rhombohedral Al4C3 (space group R-3m), start: r²SCAN by G0W0@r2SCAN -> minimum direct G0W0 band gap (r2SCAN starting point) 3.11 eV, energy of the minimum direct gap above Eg in r²SCAN-based G₀W₀ 0.71 eV